DFT results

r2SCAN+rVV10 run on wurtzite Al0.75Sc0.25N with 2.08% Be on the cation sublattice and 2.08% O on the anion sublattice, stress-free, one quasi-random Al35Sc12BeN47O cell (remark: this method missed its lab check) finished: high-frequency dielectric constant perpendicular to the c axis = 4.75, ε_zz^∞ (z ∥ c) = 4.98
LDA run on wurtzite-type Al0.75Sc0.25N with yttrium substituted on 16.7% of the cation sites, (0001) film at +3% biaxial strain, one quasi-random Al28Sc12Y8N48 cell (remark: the same calculation in r2SCAN+rVV10 missed its lab check) finished: high-frequency dielectric constant perpendicular to the c axis = 5.77, ε_zz^∞ (z ∥ c) = 6.13
PBEsol run on (Zn, Sn)-codoped w-AlN with Zn on 4.17% and Sn on 4.17% of cation sites, stress-free, one quasi-random Al44Zn2Sn2N48 cell (remark: the same calculation in r2SCAN+rVV10 missed its lab check) finished: high-frequency dielectric constant perpendicular to the c axis = 4.74, ε_zz^∞ (z ∥ c) = 4.98
PBEsol run on Sc-doped wurtzite AlN with Sc on 16.7% of cation sites, filling adjacent (0001) planes one after another, stress-free, Al40Sc8N48 cell (remark: the same calculation in r2SCAN+rVV10 missed its lab check) finished: high-frequency dielectric constant perpendicular to the c axis = 5.06, ε_zz^∞ (z ∥ c) = 5.17
r²SCAN run on wurtzite-type AlN with indium substituted on 41.7% of the cation sites, stress-free, one quasi-random Al28In20N48 cell (remark: the same calculation in r2SCAN+rVV10 missed its lab check) finished: high-frequency dielectric constant perpendicular to the c axis = 5.23, ε_zz^∞ (z ∥ c) = 5.47
PBEsol run on wurtzite-type Al0.75Sc0.25N with gallium substituted on 50% of the cation sites, stress-free, one quasi-random Ga24Sc12Al12N48 cell (remark: the same calculation in r2SCAN+rVV10 missed its lab check) finished: high-frequency dielectric constant perpendicular to the c axis = 5.81, ε_zz^∞ (z ∥ c) = 6.03
r2SCAN+rVV10 run on Si-doped wurtzite Al0.75Sc0.25N with Si on 18.8% of cation sites and charge-compensating vacancies on 6.25% of cation sites, stress-free, one quasi-random Al24Sc12Si9N48 cell (remark: this method missed its lab check) finished: high-frequency dielectric constant perpendicular to the c axis = 4.86, ε_zz^∞ (z ∥ c) = 5.08
PBEsol run on wurtzite-type AlN with boron substituted on 16.7% of the cation sites, (0001) film at +1% biaxial strain, one quasi-random Al40B8N48 cell (remark: the same calculation in r2SCAN+rVV10 missed its lab check) finished: high-frequency dielectric constant perpendicular to the c axis = 4.73, ε_zz^∞ (z ∥ c) = 4.90
PBEsol run on wurtzite-type AlN with scandium substituted on 41.7% of the cation sites, (0001) film at +3% biaxial strain, one quasi-random Al28Sc20N48 cell (remark: the same calculation in r2SCAN+rVV10 missed its lab check) finished: high-frequency dielectric constant perpendicular to the c axis = 5.75, ε_zz^∞ (z ∥ c) = 6.42
r2SCAN+rVV10 run on (Ca, Ti)-codoped w-GaN with Ca on 8.33% and Ti on 8.33% of cation sites, (0001) film at +2% biaxial strain, one quasi-random Ga40Ca4Ti4N48 cell (remark: this method missed its lab check) finished: high-frequency dielectric constant perpendicular to the c axis = 5.92, ε_zz^∞ (z ∥ c) = 6.04
LDA run on cation-deficient wurtzite AlN with 4.17% of cation sites vacant to compensate O on 12.5% of anion sites, stress-free, Al46N42O6 cell (remark: the same calculation in r2SCAN+rVV10 missed its lab check) finished: high-frequency dielectric constant perpendicular to the c axis = 4.22, ε_zz^∞ (z ∥ c) = 4.42
PBEsol run on wurtzite GaN with Zn on 16.7% of the cation sites and Hf on 16.7% of the cation sites, (0001) film at -2% biaxial strain, one quasi-random Ga32Zn8Hf8N48 cell (remark: the same calculation in r2SCAN+rVV10 missed its lab check) finished: high-frequency dielectric constant perpendicular to the c axis = 6.44, ε_zz^∞ (z ∥ c) = 6.73
r²SCAN run on (Zn, Nb)-codoped w-GaN with Zn on 16.7% and Nb on 8.33% of cation sites, stress-free, one quasi-random Ga36Zn8Nb4N48 cell (remark: the same calculation in r2SCAN+rVV10 missed its lab check) finished: high-frequency dielectric constant perpendicular to the c axis = 5.94, ε_zz^∞ (z ∥ c) = 6.16
r2SCAN+rVV10 run on wurtzite-type AlN with scandium substituted on 50% of the cation sites, (0001) film at -3% biaxial strain, one quasi-random Al24Sc24N48 cell (remark: this method missed its lab check) finished: high-frequency dielectric constant perpendicular to the c axis = 5.27, ε_zz^∞ (z ∥ c) = 5.53
PBEsol run on wurtzite AlN with Dy on 25% of the cation sites, stress-free, one quasi-random Al36Dy12N48 cell (remark: the same calculation in r2SCAN+rVV10 missed its lab check) finished: high-frequency dielectric constant perpendicular to the c axis = 5.49, ε_zz^∞ (z ∥ c) = 5.62
HSE06 run on wurtzite-type AlN with scandium substituted on 27.1% of the cation sites, stress-free, one quasi-random Al35Sc13N48 cell (remark: the same calculation in r2SCAN+rVV10 missed its lab check) finished: high-frequency dielectric constant perpendicular to the c axis = 4.63, ε_zz^∞ (z ∥ c) = 4.83
LDA run on wurtzite-type Al0.75Sc0.25N with lanthanum substituted on 16.7% of the cation sites, (0001) film at +2% biaxial strain, one quasi-random Al28Sc12La8N48 cell (remark: the same calculation in r2SCAN+rVV10 missed its lab check) finished: high-frequency dielectric constant perpendicular to the c axis = 6.25, ε_zz^∞ (z ∥ c) = 6.40
r²SCAN run on wz-ZnO, (0001) film at -1% biaxial strain (remark: the same calculation in r2SCAN+rVV10 missed its lab check) finished: high-frequency dielectric constant perpendicular to the c axis = 4.32, ε_zz^∞ (z ∥ c) = 4.44
HSE06 run on wurtzite Al0.75Sc0.25N with 2.08% Mg on the cation sublattice and 2.08% O on the anion sublattice, stress-free, one quasi-random Al35Sc12MgN47O cell (remark: the same calculation in r2SCAN+rVV10 missed its lab check) finished: high-frequency dielectric constant perpendicular to the c axis = 4.58, ε_zz^∞ (z ∥ c) = 4.75
PBEsol run on wurtzite Ga0.75Sc0.25N with Y on 2.08% of the cation sites, stress-free, one quasi-random Ga35Sc12YN48 cell (remark: the same calculation in r2SCAN+rVV10 missed its lab check) finished: high-frequency dielectric constant perpendicular to the c axis = 6.21, ε_zz^∞ (z ∥ c) = 6.39
r2SCAN+rVV10 run on (Ca, Si)-codoped w-GaN with Ca on 8.33% and Si on 8.33% of cation sites, (0001) film at +2% biaxial strain, one quasi-random Ga40Ca4Si4N48 cell (remark: this method missed its lab check) finished: high-frequency dielectric constant perpendicular to the c axis = 5.53, ε_zz^∞ (z ∥ c) = 5.56
LDA run on wurtzite-type Ga0.75Sc0.25N with aluminum substituted on 25% of the cation sites, stress-free, one quasi-random Ga24Sc12Al12N48 cell (remark: the same calculation in r2SCAN+rVV10 missed its lab check) finished: high-frequency dielectric constant perpendicular to the c axis = 5.73, ε_zz^∞ (z ∥ c) = 5.93
PBEsol run on wurtzite-type GaN substituted with magnesium on 12.5% of the cation sites and compensating nitrogen vacancies on 4.17% of the nitrogen sites, stress-free, one quasi-random Ga42Mg6N46 cell (remark: the same calculation in r2SCAN+rVV10 missed its lab check; the gap is narrow, which makes responses unsure) finished: high-frequency dielectric constant perpendicular to the c axis = 6.67, ε_zz^∞ (z ∥ c) = 6.77
HSE06 run on (B, Lu)-codoped w-AlN with B on 8.33% and Lu on 8.33% of cation sites, stress-free, one quasi-random Al40B4Lu4N48 cell (remark: the same calculation in r2SCAN+rVV10 missed its lab check) finished: high-frequency dielectric constant perpendicular to the c axis = 4.43, ε_zz^∞ (z ∥ c) = 4.56